Computed values

At the r2SCAN+rVV10 level, NiAgZnBi2 in No. 1 shows a ρ_calc of 9.50 g/cm3, a decomposition energy ΔEd (compound minus competing phases) of 67 meV per atom, an energy of cohesion of 3.01 eV atom⁻¹ and a N(EF) of 0.27 per eV per atom.
At the DFT-r2SCAN level, YReFe in Imma shows a V/N of 18 Å^3/atom.